DFT results

## unsupported (010) nanosheet comprising 6 cationic layers of m-ZrO$_2$ (P21/c), with 2 H2O taken up on each face per 27 Å² cell
one-shot HSE06 on r2SCAN+rVV10 orbitals and geometries results
remark: this method missed its lab check; sensitive to the arrangement of H; the k-mesh can miss a band edge
ionization energy from the bulk VBM averaged over both surfaces: 6.80 eV

## slab model of the orthorhombic Pca21 Hf$_{0.5}$Zr$_{0.5}$O$_2$ (001) surface (free-standing, 6 cation layers), polar axis c, Hf and Zr in alternate planes, with 3 H2O taken up on each face per 26 Å² cell, faces named by its polarization as cut
r2SCAN+rVV10 results
remark: not checked against measurements; the film left that phase as it relaxed, and what it became depends on the search; some molecules are loosely bound and turn easily; sensitive to the arrangement of H; the k-mesh can miss a band edge
E$_{vac}$ − E$_{VBM}$ at the negative polar surface: 5.07 eV
EA (positive polar face): 1.58 eV
electron affinity of the negative polar surface: 0.72 eV
calculated VBM–CBM gap (counting any surface states): 4.36 eV

## a free-standing (101) film of 8 cation layers cut from tetragonal (P42/nmc) HfO2, indexed on a 3.6 × 3.6 × 5.2 Å cell, with 4 × (O replaced by 2 F) on each face per 45 Å² cell
r2SCAN+rVV10 results
remark: not checked against measurements; it may have no barrier to the lower form; only metastable; the k-mesh can miss a band edge
ionization energy (IE) on the side with the higher vacuum energy: 9.72 eV
lower of the two faces' vacuum levels minus the valence band edge energy: 9.68 eV
electron affinity of the surface with the higher vacuum level: 4.77 eV
electron affinity of the surface with the lower vacuum level: 4.73 eV